Compound  Space group  Functional  Remark  Theoretical band gap [eV]
Bi₃AsTe₃  P2₁/m  HSE06  without spin-orbit coupling  0.38